Calculated properties

hcp lead [P63/mmc, hexagonal] / AM05+SOC / DOS within ~0.2 eV of E_F 0.631 states/eV per atom / ⟨v_F⟩ 9.695 10⁵ m/s
ZnNi5Se [P4/mmm, tetragonal] / DFT-HSE06 / DOS within ~0.2 eV of E_F 0.161 states/eV per atom
Sn2CuAg [P4/mmm, tetragonal] / DFT-r2SCAN / DOS within ~0.2 eV of E_F 0.315 states/eV per atom / ⟨v_F⟩ 10.12 10⁵ m/s
InCuSn2 [P4/mmm, tetragonal], on the lattice of Ag2CuIn / vdW-DF-cx / DOS within ~0.2 eV of E_F 0.359 states/eV per atom
CuLa2O2 [I4/mmm, tetragonal], on the lattice of La2ZnO2 / DFT-r2SCAN / DOS within ~0.2 eV of E_F 0.351 states/eV per atom / direction-averaged Drude plasma frequency 2.947 eV / in-plane Drude plasma frequency 3.592 eV / c-axis unscreened plasma energy 0.500 eV / directionally averaged resistivity–mean free path product 26.86 10⁻¹⁶ Ω m² / ρ_0λ within the basal plane 18.06 10⁻¹⁶ Ω m²
RuPt2RhAl2 [P-4m2] / DFT-PBEsol / DOS within ~0.2 eV of E_F 1.076 states/eV per atom / direction-averaged Drude plasma frequency 4.707 eV / in-plane Drude plasma frequency 5.348 eV / c-axis unscreened plasma energy 3.043 eV / directionally averaged resistivity–mean free path product 8.954 10⁻¹⁶ Ω m² / ρ_0λ within the basal plane 7.130 10⁻¹⁶ Ω m²
Al3MnTiHf2 [P6mm, hexagonal] / optB86b-vdW / DOS within ~0.2 eV of E_F 0.769 states/eV per atom / spin polarisation near the Fermi level 31.56 % / largest local spin magnetic moment μ_spin 1.631 μB
ordered NbAs0.25P0.75 [Pmm2, orthorhombic] / MS-PBEl / DOS within ~0.2 eV of E_F 0.119 states/eV per atom
ScPtNiZn [I-4m2] / DFT-PBEsol / DOS within ~0.2 eV of E_F 0.377 states/eV per atom / ⟨v_F⟩ 5.539 10⁵ m/s / Voigt–Reuss–Hill shear modulus 56.36 GPa / Young's modulus E in the Hill approximation 151.1 GPa / c11 191.9 GPa / c12 132.2 GPa
MgY2 [P4/mmm] / WC / DOS within ~0.2 eV of E_F 1.393 states/eV per atom
EuGe2-type barium disilicide, +1.5% biaxial strain in the (0001) plane, other dimensions held / DFT-HSE06 / DOS within ~0.2 eV of E_F 0.200 states/eV per atom / ⟨v_F⟩ 6.122 10⁵ m/s / strain-induced change in total energy 5.333 meV per atom / average in-plane stress (tensile positive) 2.186 GPa
ordered W1.5Mo0.5Ru [P4/mmm, tetragonal], on the lattice of Nb3MoRu2 / DFT-HSE06 / DOS within ~0.2 eV of E_F 0.907 states/eV per atom
HfTiRh6 [P4/mmm] / BEEF-vdW / DOS within ~0.2 eV of E_F 0.954 states/eV per atom
GaAl3N3As [P3m1] / DFT (LDA) / DOS within ~0.2 eV of E_F 0.163 states/eV per atom
Heusler MnCo2Sb [Fm-3m, cubic] / r²SCAN+rVV10 / DOS within ~0.2 eV of E_F 0.195 states/eV per atom / ⟨v_F⟩ 8.211 10⁵ m/s / spin polarisation near the Fermi level 99.76 % / largest local spin magnetic moment μ_spin 3.637 μB
Sn2Ni5Ru [I4/mmm, tetragonal] / DFT-r2SCAN / DOS within ~0.2 eV of E_F 0.776 states/eV per atom / spin polarisation near the Fermi level -65.26 % / largest local spin magnetic moment μ_spin 0.536 μB
PbSnGe3Si3 [Pm, monoclinic], +2% biaxial strain in the (001) plane / OFR2 / DOS within ~0.2 eV of E_F 0.051 states/eV per atom
AgVTi2 [P42/mmc, tetragonal] / OFR2 / DOS within ~0.2 eV of E_F 0.915 states/eV per atom
In4BiSb2Se [I-42m], +2% biaxial strain in the (100) plane, other dimensions held / DFT-HSE06 / DOS within ~0.2 eV of E_F 0.236 states/eV per atom / strain-induced change in total energy 7.061 meV per atom / average in-plane stress (tensile positive) 1.510 GPa
Co3Si2 [R-3m] / r²SCAN+rVV10 / DOS within ~0.2 eV of E_F 0.599 states/eV per atom / spin polarisation near the Fermi level -55.45 % / largest local spin magnetic moment μ_spin 0.600 μB
Cu2ScMg [Fm-3m, cubic], -2% biaxial strain in the (111) plane / DFT-HSE06 / DOS within ~0.2 eV of E_F 0.558 states/eV per atom / ⟨v_F⟩ 5.912 10⁵ m/s / strain-induced change in total energy 7.286 meV per atom / average in-plane stress (tensile positive) -3.502 GPa
TaNbVN3 [Cm] / HSE12s / DOS within ~0.2 eV of E_F 0.040 states/eV per atom
ordered Sr0.5Ca0.5AgGa [P-3m1, trigonal] / optPBE-vdW / DOS within ~0.2 eV of E_F 0.669 states/eV per atom / Voigt–Reuss–Hill shear modulus 20.42 GPa / Young's modulus E in the Hill approximation 52.87 GPa / c11 86.23 GPa / c12 36.66 GPa / c13 29.95 GPa
Sn2AgSc [P4/mmm, tetragonal] / DFT-HSE06 / DOS within ~0.2 eV of E_F 0.356 states/eV per atom
SnHgSe [Cmme, orthorhombic] / DFT-HSE06 / DOS within ~0.2 eV of E_F 0.083 states/eV per atom
Sr2SnPbSi [Pm], -1.2% biaxial strain in the (010) plane / WC / DOS within ~0.2 eV of E_F 0.382 states/eV per atom
Au2HfMg [Fm-3m, cubic] / DFT-PBEsol / DOS within ~0.2 eV of E_F 0.488 states/eV per atom / ⟨v_F⟩ 6.655 10⁵ m/s / Voigt–Reuss–Hill shear modulus 40.52 GPa / Young's modulus E in the Hill approximation 110.7 GPa / c11 165.5 GPa / c12 123.1 GPa
Sc3Ru2In3 [P-62m] / DFT-PBEsol / DOS within ~0.2 eV of E_F 0.700 states/eV per atom / Voigt–Reuss–Hill shear modulus 45.36 GPa / Young's modulus E in the Hill approximation 118.6 GPa / c11 170.9 GPa / c12 86.64 GPa / c13 64.54 GPa
CaF2-type platinum dialuminide, +2.25% shear strain between [001] and [110] / DFT-r2SCAN / DOS within ~0.2 eV of E_F 0.378 states/eV per atom / ⟨v_F⟩ 10.32 10⁵ m/s / strain-induced change in total energy 1.420 meV per atom / τ 1.125 GPa
Ti3WZr2 [R-3m, rhombohedral] / rev-vdW-DF2 / DOS within ~0.2 eV of E_F 1.744 states/eV per atom
InAgZn [P-6m2] / LDA (VWN) / DOS within ~0.2 eV of E_F 0.292 states/eV per atom / ⟨v_F⟩ 11.17 10⁵ m/s
ZnNiPtTi [I-4m2, tetragonal] / mBEEF / DOS within ~0.2 eV of E_F 0.371 states/eV per atom / ⟨v_F⟩ 2.068 10⁵ m/s